With DFT-HSE06, we obtain for Rb₂PaPuSe₄ (#10) a calculated bandgap of 0.00 eV.
With DFT-HSE06, we obtain for MgNi₃F₈ (#166) a calculated bandgap of 6.07 eV.
Calculations on beta-KCeF₄ with DFT-HSE06 yield a calculated bandgap of 4.73 eV.
Calculations on Sc₄Au₃Al (#166) with DFT-r2SCAN yield a calculated bandgap of 0.00 eV.
With DFT-HSE06, we obtain for CrTi₄Se₈ (#166) a calculated bandgap of 0.00 eV.
Calculations on SnCO3 (Pnma) with DFT-HSE06 yield a calculated bandgap of 3.70 eV.
Calculations on Bi₂CuS₃ (#2) with DFT-HSE06 yield a calculated bandgap of 0.67 eV.
With DFT-HSE06, we obtain for Bi₂CuIrO₆ (#14) a calculated bandgap of 0.62 eV.
With DFT-HSE06, we obtain for HgSn2Bi2 (P4/mbm) a calculated bandgap of 0.00 eV.
With DFT-HSE06, we obtain for CuGa₂Se₃S (#1) a calculated bandgap of 0.00 eV.
Calculations on YAl₂B₂₈ (#1) with DFT-HSE06 yield a calculated bandgap of 0.40 eV.
With DFT-r2SCAN, we obtain for MnSe (R-3m) a calculated bandgap of 1.21 eV. In experiments on MnSe (NaCl type, Fm-3m), the band gap is 2.5 eV.